Computed values

Within r2SCAN meta-GGA, Rh5Ca2SiB2 (P4/mbm, No. 127) is found to have a theoretical Eg of 0.0 eV.

Within HSE06 hybrid DFT, Pb2Mg2NaK3 (Pm, No. 6) is found to have a theoretical Eg of 0.0 eV.

Within r2SCAN meta-GGA, ScLiSe2 (R-3m, No. 166) is found to have a theoretical Eg of 1.5 eV.

Within r2SCAN meta-GGA, ScCuEuSeS2 (Cmcm, No. 63) is found to have a theoretical Eg of 0.1 eV.

PtRb2Cs2O4 (C2/m, No. 12) was studied in HSE06 hybrid DFT, where its theoretical Eg equals 1.5 eV.

Within HSE06 hybrid DFT, YLaS2 (R-3m, No. 166) is found to have a theoretical Eg of 0.0 eV.

PuCsH2Cl8 (P-1, No. 2) was studied in r2SCAN+rVV10, where its theoretical Eg equals 1.2 eV.

Nb2S (C2/m, No. 12) was studied in HSE06 hybrid DFT, where its theoretical Eg equals 0.0 eV.

Within r2SCAN+rVV10, CuYBaSe3 (P2_1/m, No. 11) is found to have a theoretical Eg of 0.8 eV.

Within r2SCAN+rVV10, Al2RbCsI8 (R-3, No. 148) is found to have a theoretical Eg of 4.1 eV.

Within HSE06 hybrid DFT, RbKTi4P6O24 (R-3, No. 148) is found to have a theoretical Eg of 4.5 eV.

NiTe6O13 (R-3, No. 148) was studied in HSE06 hybrid DFT, where its theoretical Eg equals 4.2 eV.